Computed values

When calcite (calcium carbonate) is calculated with r2SCAN meta-GGA, the elastic stiffness C11 is 160 GPa, the elastic stiffness C12 is 65.8 GPa, the elastic stiffness C13 is 60.7 GPa, the elastic stiffness C33 is 89.6 GPa, the elastic stiffness C44 is 36.0 GPa and the elastic stiffness C14 is 21.2 GPa. In experiments on it, the C11 is 138 GPa (calcite, single crystal), the C12 is 53.9 GPa (calcite), the C13 is 51.1 GPa (calcite), the C33 is 84 GPa (calcite) and the C44 is 35 GPa (calcite, single crystal). When Cr1 Cu3 S1 Te3 in R3m, No. 160 is calculated with r2SCAN meta-GGA, the elastic stiffness C11 is 64.2 GPa, the elastic stiffness C12 is 24.9 GPa, the elastic stiffness C13 is 20.7 GPa, the elastic stiffness C33 is 50.5 GPa, the elastic stiffness C44 is 14.8 GPa and the elastic stiffness C14 is -0.3 GPa. We ran r2SCAN meta-GGA on strontium metasilicate (SrSiO3) in P-1, No. 2 and found that its elastic stiffness C45 is 4.3 GPa, its elastic stiffness C46 is -0.4 GPa and its elastic stiffness C56 is -8.4 GPa. We ran r2SCAN meta-GGA on Cu2 F6 Pd1 in C2/c, No. 15 and found that its elastic stiffness C11 is 73.8 GPa, its elastic stiffness C12 is 41.0 GPa, its elastic stiffness C13 is 31.0 GPa, its elastic stiffness C22 is 61.0 GPa, its elastic stiffness C23 is 15.4 GPa and its elastic stiffness C33 is 28.5 GPa. When Nb2 P1 Zr1 in Cmcm, No. 63 is calculated with r2SCAN meta-GGA, the elastic stiffness C11 is 282 GPa, the elastic stiffness C12 is 108 GPa, the elastic stiffness C13 is 121 GPa, the elastic stiffness C22 is 276 GPa, the elastic stiffness C23 is 112 GPa and the elastic stiffness C33 is 314 GPa. We ran r2SCAN meta-GGA on Al4 Mn3 in C2/m, No. 12 and found that its elastic stiffness C44 is 89.9 GPa, its elastic stiffness C55 is 101 GPa, its elastic stiffness C66 is 56.0 GPa, its elastic stiffness C15 is -10.5 GPa, its elastic stiffness C25 is -6.8 GPa and its elastic stiffness C35 is 27.1 GPa. We ran r2SCAN+rVV10 on Ga2 I8 Pd1 in C2/m, No. 12 and found that its elastic stiffness C46 is 0.0 GPa. We ran r2SCAN+rVV10 on S3 Sb1 Sc1 in P21/m, No. 11 and found that its elastic stiffness C11 is 96.2 GPa, its elastic stiffness C12 is 29.1 GPa, its elastic stiffness C13 is 19.8 GPa, its elastic stiffness C22 is 101 GPa, its elastic stiffness C23 is 18.1 GPa and its elastic stiffness C33 is 36.7 GPa. We ran r2SCAN meta-GGA on Ni3 Ru3 V2 in Pmmm, No. 47 and found that its elastic stiffness C44 is 187 GPa, its elastic stiffness C55 is 178 GPa and its elastic stiffness C66 is 178 GPa. We ran r2SCAN meta-GGA on BYF (BaY2F8) in C2/m, No. 12 and found that its elastic stiffness C44 is 29.5 GPa, its elastic stiffness C55 is 41.8 GPa, its elastic stiffness C66 is 19.0 GPa, its elastic stiffness C15 is -0.9 GPa, its elastic stiffness C25 is -11.5 GPa and its elastic stiffness C35 is -16.1 GPa. When claudetite II (arsenic trioxide) is calculated with r2SCAN+rVV10, the elastic stiffness C11 is 52.4 GPa, the elastic stiffness C12 is 22.7 GPa, the elastic stiffness C13 is 12.8 GPa, the elastic stiffness C22 is 60.7 GPa, the elastic stiffness C23 is 2.5 GPa and the elastic stiffness C33 is 25.6 GPa. We ran r2SCAN meta-GGA on Ba2CuPO in P21/m and found that its elastic stiffness C11 is 72.0 GPa, its elastic stiffness C12 is 31.8 GPa, its elastic stiffness C13 is 37.7 GPa, its elastic stiffness C22 is 132 GPa, its elastic stiffness C23 is 34.8 GPa and its elastic stiffness C33 is 91.2 GPa. When As3 Ca2 Mo3 in P-6m2, No. 187 is calculated with r2SCAN meta-GGA, the elastic stiffness C11 is 127 GPa, the elastic stiffness C12 is 40.6 GPa, the elastic stiffness C13 is 40.3 GPa, the elastic stiffness C33 is 241 GPa and the elastic stiffness C44 is 18.7 GPa. When N4 Sc1 Zr4 in I4/m, No. 87 is calculated with r2SCAN meta-GGA, the elastic stiffness C11 is 360 GPa, the elastic stiffness C12 is 122 GPa, the elastic stiffness C13 is 110 GPa, the elastic stiffness C33 is 437 GPa, the elastic stiffness C44 is 120 GPa and the elastic stiffness C66 is 133 GPa. When vanadium(III) phosphate (VPO4) in Pnma, No. 62 is calculated with r2SCAN+U, the elastic stiffness C11 is 170 GPa, the elastic stiffness C12 is 0.8 GPa, the elastic stiffness C13 is 67.7 GPa, the elastic stiffness C22 is 132 GPa, the elastic stiffness C23 is 12.5 GPa and the elastic stiffness C33 is 148 GPa. We ran r2SCAN+U on Cr1 O4 Ti1 in C2/m, No. 12 and found that its elastic stiffness C11 is 318 GPa, its elastic stiffness C12 is 129 GPa, its elastic stiffness C13 is 114 GPa, its elastic stiffness C22 is 321 GPa, its elastic stiffness C23 is 113 GPa and its elastic stiffness C33 is 394 GPa. We ran r2SCAN meta-GGA on Ga1 Ni1 Y2 in P21/m, No. 11 and found that its elastic stiffness C46 is 4.6 GPa. We ran r2SCAN meta-GGA on La4 Si2 Sn5 in P2/m, No. 10 and found that its elastic stiffness C44 is 46.5 GPa, its elastic stiffness C55 is 27.1 GPa, its elastic stiffness C66 is 45.9 GPa, its elastic stiffness C15 is 1.7 GPa, its elastic stiffness C25 is 1.9 GPa and its elastic stiffness C35 is 5.1 GPa. We ran r2SCAN+rVV10 on As1 Sc5 Te5 in C2/m, No. 12 and found that its elastic stiffness C11 is 120 GPa, its elastic stiffness C12 is 20.7 GPa, its elastic stiffness C13 is 35.8 GPa, its elastic stiffness C22 is 152 GPa, its elastic stiffness C23 is 22.2 GPa and its elastic stiffness C33 is 119 GPa. When Ag4 Mg3 Sc1 in P4/mmm, No. 123 is calculated with r2SCAN meta-GGA, the elastic stiffness C11 is 134 GPa, the elastic stiffness C12 is 24.8 GPa, the elastic stiffness C13 is 63.3 GPa, the elastic stiffness C33 is 95.5 GPa, the elastic stiffness C44 is 51.2 GPa and the elastic stiffness C66 is 17.1 GPa. When Hf1 Sc3 Zr1 in C2/m, No. 12 is calculated with r2SCAN meta-GGA, the elastic stiffness C46 is 4.5 GPa. When disulfur dibromide (S2Br2) in Aea2, No. 41 is calculated with r2SCAN+rVV10, the elastic stiffness C11 is 22.3 GPa, the elastic stiffness C12 is 7.5 GPa, the elastic stiffness C13 is 10.3 GPa, the elastic stiffness C22 is 15.2 GPa, the elastic stiffness C23 is 4.4 GPa and the elastic stiffness C33 is 17.6 GPa. When Mo1 O8 S2 in P-1, No. 2 is calculated with r2SCAN+U+rVV10, the elastic stiffness C44 is 5.3 GPa, the elastic stiffness C55 is 18.5 GPa, the elastic stiffness C66 is 24.8 GPa, the elastic stiffness C14 is -1.1 GPa, the elastic stiffness C15 is -2.4 GPa and the elastic stiffness C16 is -4.6 GPa. When Ca1 Ga2 O12 Se4 in P-1, No. 2 is calculated with r2SCAN meta-GGA, the elastic stiffness C45 is 8.0 GPa, the elastic stiffness C46 is -0.8 GPa and the elastic stiffness C56 is 6.1 GPa. When Al12 Bi2 O27 Sr6 in R3, No. 146 is calculated with r2SCAN meta-GGA, the elastic stiffness C11 is 157 GPa, the elastic stiffness C12 is 54.8 GPa, the elastic stiffness C13 is 59.6 GPa, the elastic stiffness C33 is 146 GPa, the elastic stiffness C44 is 54.1 GPa and the elastic stiffness C14 is 4.4 GPa. We ran r2SCAN meta-GGA on Ge3 Rh6 Si1 Y1 in P-6m2, No. 187 and found that its elastic stiffness C11 is 318 GPa, its elastic stiffness C12 is 136 GPa, its elastic stiffness C13 is 160 GPa, its elastic stiffness C33 is 287 GPa and its elastic stiffness C44 is 104 GPa. We ran r2SCAN meta-GGA on WRuB in Pnma and found that its elastic stiffness C11 is 481 GPa, its elastic stiffness C12 is 245 GPa, its elastic stiffness C13 is 198 GPa, its elastic stiffness C22 is 575 GPa, its elastic stiffness C23 is 230 GPa and its elastic stiffness C33 is 597 GPa. When C12H8FN3 in P-1, No. 2 is calculated with r2SCAN+rVV10, the elastic stiffness C44 is 2.6 GPa, the elastic stiffness C55 is 10.6 GPa, the elastic stiffness C66 is 4.8 GPa, the elastic stiffness C14 is 0.7 GPa, the elastic stiffness C15 is 2.3 GPa and the elastic stiffness C16 is 1.7 GPa. When Ca2 N4 Ta1 Zr1 in P2/m, No. 10 is calculated with r2SCAN meta-GGA, the elastic stiffness C11 is 417 GPa, the elastic stiffness C12 is 95.6 GPa, the elastic stiffness C13 is 88.2 GPa, the elastic stiffness C22 is 407 GPa, the elastic stiffness C23 is 90.9 GPa and the elastic stiffness C33 is 376 GPa. We ran r2SCAN meta-GGA on Nb14 S5 in Pnma, No. 62 and found that its elastic stiffness C44 is 97.0 GPa, its elastic stiffness C55 is 84.0 GPa and its elastic stiffness C66 is 88.0 GPa. We ran r2SCAN meta-GGA on Ag1 Ca1 Sr1 Zn1 in Amm2, No. 38 and found that its elastic stiffness C44 is 15.0 GPa, its elastic stiffness C55 is 17.3 GPa and its elastic stiffness C66 is 16.7 GPa. When La7 Pd3 in P63mc, No. 186 is calculated with r2SCAN meta-GGA, the elastic stiffness C11 is 58.9 GPa, the elastic stiffness C12 is 43.9 GPa, the elastic stiffness C13 is 30.3 GPa, the elastic stiffness C33 is 60.3 GPa and the elastic stiffness C44 is 12.2 GPa.